Calculated properties

Formula & Space group & System & Method & Remark & Result \\
\hline
amorphous InGaZnO4 of low density (5.53 g/cm³) & - & O atom (bonded to 1 In and 2 Ga at 1.85 to 2.19 Å), defect-free, quenched sample 5 & r2SCAN meta-GGA & such values missed their lab check; a learned potential made the glass & ¹⁷O QCC (C_Q) 5.28 MHz; quadrupole asymmetry parameter η 0.13 \\
GaN & P6₃mc & wurtzite structure, under a constant hydrostatic tension of 2 GPa, in shear on (0001) along [1-100], other stresses relaxed, stress and strain counted from the hydrostatic state & r2SCAN meta-GGA & - & enthalpy per atom relative to the unsheared state at a shear strain of 35.9% 361.5 meV atom⁻¹ \\
Al₂O₃ & - & oxygen recoil atom, corundum structure, bonded to 4 Al, 190-atom cell at 0 K, kicked about 3° off the line of one of its bonds, away from that neighbour, 45° from pointing at a bonded neighbour, 60° from the c axis, on a line that passes 1.0 Å from the O atom 4.5 Å ahead & r2SCAN molecular dynamics & this method missed its lab check in oxides; from the kinematics of one head-on collision with a free atom & threshold Xe ion energy for any lasting displacement damage 88.3 eV; threshold electron energy for any lasting knock-on damage 207 keV \\
Ga dangling bond (backed by two As and one O) with added H near the interface of Al2O3 on cation-terminated In0.5Ga0.5As(001) & - & 0.4 Å into the In0.5Ga0.5As from interface 1, the upper cation-terminated (001) face of In0.5Ga0.5As against Al2O3 & r2SCAN meta-GGA & one site in one model; a lower structure may be missing; not checked against measurements & binding energy (positive if bound) relative to interstitial H 7.3 Å into the In0.5Ga0.5As (Fermi level at the VBM of In0.5Ga0.5As) 1.05 eV; binding energy (positive if bound) relative to interstitial H 7.3 Å into the In0.5Ga0.5As (Fermi level at mid-gap of In0.5Ga0.5As) 1.24 eV; binding energy (positive if bound) relative to interstitial H 7.3 Å into the In0.5Ga0.5As (Fermi level at the CBM of In0.5Ga0.5As) 1.43 eV \\
tetragonal BaTiO₃ & P4mm & Cu_Ti & HSE06 hybrid DFT & the perfect host is probably unstable at 0 K; this method missed its lab check on levels & free-to-bound emission linewidth at 300 K (hole capture in charge state -3) 0.68 eV \\
gas-phase reaction SiMe3(SMe) → SiMe3 + SMe & - & - & a collision-limit estimate on ωB97M(2)//PBE0-D3(BJ) & not checked against measurements & log10 of an upper bound on the high-pressure rate constant in s⁻¹ at 200 °C -23.3; log10 of an upper bound on the high-pressure rate constant in s⁻¹ at 300 °C -16.0; log10 of an upper bound on the high-pressure rate constant in s⁻¹ at 400 °C -10.9 \\
M-phase (P21/c) ZrO₂ (001) film with 6 layers of metal ions and vacuum on both sides & - & with 2 × (O replaced by NH) on each face per 27 Å² cell & r2SCAN+rVV10 & not checked against measurements & average bond length d_avg of surface N coordinated to 4 metal atoms 2.20 Å; average net atomic charge (Bader) of surface nitrogen with 4 cation neighbors -1.71 e; mean metal–ligand bond length of surface NH₂ species attached to 2 metal centres 2.36 Å; average Bader charge on surface NH₂ groups coordinated to 2 metal atoms -0.69 e; average bond length d_avg of surface O coordinated to 2 metal atoms 2.03 Å; average net atomic charge (Bader) of surface oxygen with 2 cation neighbors -1.29 e \\
rock-salt MgO with 2 Be for Mg in 16 formula units & - & one quasi-random cell, (001) film at 0% biaxial strain, space group Cm, pseudocubic axes a ≤ b, single domain at 0 K and fixed strain & DFT (PBEsol) & the same calculation in r2SCAN+rVV10 missed its lab check; r2SCAN+rVV10 misses the rise in permittivity seen in real (Be,Mg)O films & smallest eigenvalue of the static dielectric tensor 9.72; principal static dielectric constant ε2 (ε1 ≤ ε2 ≤ ε3) 10.4; static dielectric constant κ along the highest-permittivity principal axis 10.9 \\